First-principles data

crystal & space group & system & functional & electronic density of states near the Fermi level (within about 0.2 eV) [states/eV per atom] & maximum spin magnetic moment on a single atom [μ_B] \\
\hline
Co3Ni & #221 & (111)-oriented surface, 10.0 Å film & r²SCAN & 0.836 & 1.985 \\